First-principles data

DFT (PBEsol) gives the (101) surface plane of AuZr<sub>2</sub> [#139] (d<sub>slab</sub> = 9.4 Å) a mean distance to the nearest neighbour of 2.932 Å, a distance between the film's outermost nuclei of 8.020 Å and a shortest distance between two atoms of 2.918 Å.